Al3Fe2Ca (space group Cmcm, No. 63), Vac_Fe⁰, cell size N_atoms = 24 / hybrid DFT (HSE06) / electronic density of states near the Fermi level (within about 0.4 eV) 0.333 states/eV per atom / spin polarization near the Fermi level 0.98 % / total magnetization of the cell 16.68 Bohr magnetons / largest atomic spin magnetic moment 2.807 Bohr magnetons
TiZr2HfSi8 (space group Amm2, No. 38), Nb_Zr, 1 in every 8 substituted / r²SCAN+SOC / electronic density of states near the Fermi level (within about 0.4 eV) 0.283 states/eV per atom
TiIrPdCu (space group F-43m) / HSEsol / electronic density of states near the Fermi level (within about 0.4 eV) 0.268 states/eV per atom
Ni4Ti4Ge3Si (space group Pm, No. 6) / vdW-DF2 / electronic density of states near the Fermi level (within about 0.4 eV) 0.570 states/eV per atom
Hf7TiC8 (space group P4/mmm), P substituting for C (site 1 of 4), 1 in 16 / r²SCAN+SOC / electronic density of states near the Fermi level (within about 0.4 eV) 0.141 states/eV per atom
NiCuSrP2 (space group I-4m2, No. 119) / r²SCAN+rVV10 / electronic density of states near the Fermi level (within about 0.4 eV) 0.309 states/eV per atom
Pd6Ba2SiP (space group R-3m, No. 166), Vac_Pd⁰, cell size N_atoms = 30 / hybrid DFT (HSE06) / electronic density of states near the Fermi level (within about 0.4 eV) 0.312 states/eV per atom
GaZn2Ru4Ge (space group P4/mmm, No. 123), Al_Ge, 1 in every 4 substituted / r²SCAN+D3(BJ) / electronic density of states near the Fermi level (within about 0.4 eV) 0.991 states/eV per atom
Al3Cu3Ir2 (space group P3m1, No. 156) / DFT (r2SCAN) / electronic density of states near the Fermi level (within about 0.4 eV) 0.348 states/eV per atom
Cu3AsS4 (space group P-43m) / MN12-L / electronic density of states near the Fermi level (within about 0.4 eV) 0.294 states/eV per atom
gold (space group Fm-3m, No. 225), Mg_Au, 1 in every 27 substituted / DFT-PBEsol / electronic density of states near the Fermi level (within about 0.4 eV) 0.308 states/eV per atom
Ta4ZrC3 (space group P6_3/mmc, No. 194), Ge_C (site 1 of 2), dopant: Ge, 5.56% / SOGGA11 / electronic density of states near the Fermi level (within about 0.4 eV) 0.529 states/eV per atom
CoCrHf (space group Amm2, No. 38), Mn_Co (next to 2 Co, 4 Cr and 6 Hf), 1 in every 12 substituted / vdW-DF-C09 / electronic density of states near the Fermi level (within about 0.4 eV) 1.105 states/eV per atom
ThSiSe (space group I4/mmm), Ni substituting for Si, 1 in 10 / hybrid DFT (HSE06) (remark: doubtful) / electronic density of states near the Fermi level (within about 0.4 eV) 0.204 states/eV per atom
Sr2MgAu3Al4 (space group P-4m2), neutral Al vacancy (site 2 of 3), 30-atom cell / r²SCAN+SOC / electronic density of states near the Fermi level (within about 0.4 eV) 0.482 states/eV per atom
Pb2Ag5O6 (space group P-31m, No. 162), N_O, 1 in every 12 substituted / DFT-PBEsol / electronic density of states near the Fermi level (within about 0.4 eV) 0.095 states/eV per atom
MoWZr2C4 (space group P2/m, No. 10), Zr_W⁰, cell size N_atoms = 32 / HISS / electronic density of states near the Fermi level (within about 0.4 eV) 0.251 states/eV per atom
PtAu3 (space group Pmm2) / HISS / electronic density of states near the Fermi level (within about 0.4 eV) 0.290 states/eV per atom
Zr4AsN2S (space group P-6m2, No. 187), N_i⁰, cell size N_atoms = 32 / DFT (r2SCAN) / electronic density of states near the Fermi level (within about 0.4 eV) 0.376 states/eV per atom
ZnRh2Ba (space group R3m, No. 160) / BEEF-vdW / electronic density of states near the Fermi level (within about 0.4 eV) 0.864 states/eV per atom
VNb4TaC3 (space group P3m1, No. 156), Si_C (next to 3 Nb and 3 V), 1 in every 12 substituted / hybrid DFT (HSE06) / electronic density of states near the Fermi level (within about 0.4 eV) 0.331 states/eV per atom
T′-lanthanum copper oxide (space group I4/mmm, No. 139), Mg_Cu, 1 in every 5 substituted / optPBE-vdW / electronic density of states near the Fermi level (within about 0.4 eV) 0.096 states/eV per atom
SnTi3 (space group Pm-3n, No. 223), In_Sn, 1 in every 8 substituted / r²SCAN+SOC / electronic density of states near the Fermi level (within about 0.4 eV) 1.419 states/eV per atom
Sn2Cu2NiSb2 (space group Cm, No. 8) / DFT-PBEsol / electronic density of states near the Fermi level (within about 0.4 eV) 0.417 states/eV per atom